Calculated properties

Al2(SeO4)3 [R-3] | DFT-r2SCAN | net moment 0.00 μB/atom
Sc2TiN3 [C2/m] | DFT-r2SCAN | net moment 0.00 μB/atom
W3B2 [P4/mbm] | DFT-r2SCAN | net moment 0.00 μB/atom
Mg2FeO4 [Cmmm] | r²SCAN+U | net moment 0.00 μB/atom
KNi4Sb12 [Im-3] | DFT-r2SCAN | net moment 0.00 μB/atom
ikunolite (Bi4S3) | r²SCAN+D4 | net moment 0.00 μB/atom
Bi2In2Te5 [P-3m1] | HSEsol | net moment 0.00 μB/atom
Fe7Ti5O18 [P1] | r²SCAN+U | net moment 0.67 μB/atom
MnTi2S6 [C2/m] | DFT-r2SCAN (remark: the magnetic order is undecided) | net moment 0.00 μB/atom
double perovskite Sr2CoTeO6 | r²SCAN+U | net moment 0.00 μB/atom
ZrAsTe [Immm] | vdW-DF-cx | net moment 0.00 μB/atom
Mn3Zn11 [Immm] | DFT-r2SCAN (remark: the magnetic order is undecided) | net moment 0.00 μB/atom